Simulation summary

compound, system, theory, remark, result
amorphous phase of In-Ga-Zn-O with 4:2:3 cation stoichiometry, metal with a share of the trapped electrons at an O vacancy holding one H (charge -1; with two electrons trapped on metals), DFT-r2SCAN, such values missed their lab check; a learned potential made the glass; most sites may ionize in a larger cell; some sites include a lasting rearrangement of the glass; most sites are probably less stable than at charge +1, "⁷¹Ga nuclear quadrupole coupling constant C_Q (mean absolute value, 5 sites with Ga in that position) 22.5 MHz; minimum magnitude of C_Q(⁷¹Ga) over 5 such Ga sites 15.3 MHz; magnitude of the strongest ⁷¹Ga NMR quadrupolar coupling C_Q among 5 such Ga sites 33.1 MHz; std. dev. (1σ) of abs(C_Q) for ⁷¹Ga over 5 sites where the atom is Ga 7.8 MHz"
amorphous phase of In-Ga-Zn-O with 3:1:1 cation stoichiometry, metal with a share of the trapped electrons at interstitial H (charge -1; with two electrons trapped on metals), DFT-r2SCAN, such values missed their lab check; a learned potential made the glass; most sites may ionize in a larger cell; most sites include a lasting rearrangement of the glass; most sites are probably less stable than at charge +1, "⁷¹Ga nuclear quadrupole coupling constant C_Q (mean absolute value, 9 sites with Ga in that position) 22.1 MHz; minimum magnitude of C_Q(⁷¹Ga) over 9 such Ga sites 11.9 MHz; magnitude of the strongest ⁷¹Ga NMR quadrupolar coupling C_Q among 9 such Ga sites 38.4 MHz; std. dev. (1σ) of abs(C_Q) for ⁷¹Ga over 9 sites where the atom is Ga 9.5 MHz"
amorphous phase of In-Ga-Zn-O with 2:3:1 cation stoichiometry, metal with a share of the trapped electrons at an O vacancy (charge 0), DFT-r2SCAN, such values missed their lab check; a learned potential made the glass; some sites include a lasting rearrangement of the glass, "⁷¹Ga nuclear quadrupole coupling constant C_Q (mean absolute value, 32 sites with Ga in that position) 18.5 MHz; minimum magnitude of C_Q(⁷¹Ga) over 32 such Ga sites 5.4 MHz; magnitude of the strongest ⁷¹Ga NMR quadrupolar coupling C_Q among 32 such Ga sites 40.1 MHz; std. dev. (1σ) of abs(C_Q) for ⁷¹Ga over 32 sites where the atom is Ga 7.9 MHz; mean magnitude of the ⁷¹Ga quadrupole coupling constant C_Q over the 29 sites bonded to 3 O 18.6 MHz; mean magnitude of the ⁷¹Ga quadrupole coupling constant C_Q over the 3 sites bonded to 4 O 17.4 MHz"